Calculated properties

[r²SCAN] Pd13 Te3 [Fd-3m, no. 227]: average Bader volume of Pd = 16.0 Å^3, average Bader volume of Te = 17.8 Å^3
[r²SCAN] Ga1 Pd12 Y4 [Im-3m, no. 229]: average Bader volume of Y = 13.9 Å^3, average Bader volume of Pd = 19.0 Å^3, average Bader volume of Ga = 11.6 Å^3